Simulation summary

We ran r2SCAN on HSE06 geometries on B on Si's site next to interstitial Mn in diamond cubic Si in Fd-3m (charge 0, spin 2, about Cs symmetry, nucleus: Si with 4 Si at 2.35 to 2.42 Å and 1 Mn at 2.81 Å, 2.81 Å from the atom with the most spin, mean of 2 alike) and found that its net spin within the atom's Voronoi cell is -0.008 electrons.
We ran PBEsol on HSE06 geometries on the V(C)–O(C) center in 4H-SiC (4H polytype, charge +1, spin 1/2, on the hexagonal site of C and the quasi-cubic site of C, about Cs symmetry, nucleus: Si with 3 C at 1.87 to 1.91 Å and 1 Si at 2.62 Å, with the most spin, mean of 2 alike) and found that its net spin within the atom's Voronoi cell is 0.201 electrons.
We ran HSE06 on the N(O)–Al(Si) center in quartz (SiO2) in P3_221 (charge +1, spin 1/2, about C1 symmetry, nucleus: Si with 4 O at 1.59 to 1.65 Å, 4.19 Å from the atom with the most spin) and found that its net spin within the atom's Voronoi cell is 0.001 electrons, its integrated s spin density inside the atomic PAW sphere is 0.001 electrons and its integrated p spin density inside the atomic PAW sphere is 0.001 electrons.
We ran PBEsol on HSE06 geometries on C(i) in β-Si3N4 (charge +1, spin 1/2, about C1 symmetry, nucleus: Si with 4 N at 1.71 to 1.89 Å, 2.74 Å from the atom with the most spin) and found that its net spin within the atom's Voronoi cell is 0.023 electrons.
When the V(Si)–C(Si) center in zinc-blende Si0.5Ge0.5 in F-43m (an ordered alloy, charge -1, spin 1/2, about Cs symmetry, nucleus: Si with 4 Ge at 2.39 to 2.45 Å, 2.42 Å from the atom with the most spin, mean of 2 alike) is calculated with DD-PBE0 on HSE06 geometries (remark: the ground state is unsure; may be spin-contaminated), the net spin within the atom's Voronoi cell is 0.029 electrons.
We ran HSE06 on Ti on Hf's site next to a vacancy of O in monoclinic HfO2 in P21/c (charge +1, spin 1/2, on the O site with 3 Hf at a mean 2.08 Å, about C1 symmetry, nucleus: Hf with 6 O at 2.00 to 2.21 Å, 3.56 Å from the atom with the most spin) and found that its net spin within the atom's Voronoi cell is 0.016 electrons and its atomic d spin population ρd (PAW sphere) is 0.010 electrons.
When the V(O)–V(Hf) center in ordered Hf0.5Zr0.5O2 in Pc (polar orthorhombic phase, Hf and Zr in alternate (001) planes, charge -3, spin 1/2, on the O site with 2 Hf and 1 Zr at a mean 2.11 Å, about C1 symmetry, nucleus: Zr with 6 O at 2.02 to 2.28 Å, with the most spin) is calculated with PBEsol on HSE06 geometries, the net spin within the atom's Voronoi cell is 0.350 electrons.
We ran PBEsol on HSE06 geometries on C(Al) in α-Al2O3 (charge +3, spin 1, about C1 symmetry, nucleus: Al with 6 O at 1.83 to 1.99 Å, 1.85 Å from the atom with the most spin) and found that its net spin within the atom's Voronoi cell is -0.004 electrons.